crystal; symmetry; system; method; ordering energy by a learned potential, in cells that it relaxed and DFT didn't [meV per atom]
ordered NiIn0.5Ga0.5; Pmm2; pair: Ga In; a learned potential, in random cells that it relaxed and DFT didn't; -16
Sn4Y9Se10; Cmmm; pair: Se Sn; a learned potential, in random cells that it relaxed and DFT didn't; 238
AgBaLiSiTe4; I-4; pair: Ag Li; a learned potential, in random cells that it relaxed and DFT didn't; -1
Ga2ZnSiSb4; I-42m; pair: Ga Zn; a learned potential, in random cells that it relaxed and DFT didn't; 14
NiCoSi4; R-3m; pair: Co Ni; a learned potential, in random cells that it relaxed and DFT didn't; -1
Zr2MgH6; P-3m1; pair: Mg Zr; a learned potential, in random cells that it relaxed and DFT didn't; 52
MoTa; Pm-3m; -; a learned potential, in random cells that it relaxed and DFT didn't; 76
Cu2PdCo; P-6m2; pair: Cu Pd; a learned potential, in random cells that it relaxed and DFT didn't; -41
Tl2Ag2TeS; P21/m; pair: S Te; a learned potential, in random cells that it relaxed and DFT didn't; 2
HgGe2Si20P6H6; R-3; pair: Ge Si; a learned potential, in random cells that it relaxed and DFT didn't; 8